[DFT-r2SCAN] Ag2HgO2 (P43212): λ (r2SCAN, electron doping of 0.05 e/atom) = 0.199, ω_log (r2SCAN, electron doping of 0.05 e/atom) = 18.2 meV, r2SCAN-based critical temperature for superconductivity in anisotropic theory under n-type doping of 0.05 electrons per atom = 0.0 K, superconducting critical temperature Tc with 0.05 added electrons per atom in r2SCAN = 0.0 K
[DFT-r2SCAN] BaCdPF (P4/nmm) (remark: the doped crystal may be unstable): λ (r2SCAN, electron doping of 0.05 e/atom) = 0.62, ω_log (r2SCAN, electron doping of 0.05 e/atom) = 10.1 meV, r2SCAN-based critical temperature for superconductivity in anisotropic theory under n-type doping of 0.05 electrons per atom = 2.8 K, superconducting critical temperature Tc with 0.05 added electrons per atom in r2SCAN = 2.5 K